Simulation summary

isolated Hf atom on defective free-standing ML 1T-SnS2 (one V_S, upper S sublayer), transition state for permeation through the layer by r²SCAN+rVV10 (remark: the highest hop lies on one face, not in the crossing) → atomic moment of hafnium by Hirshfeld analysis 0.00 μB, spin moment of the whole cell (N↑ − N↓) 0 μB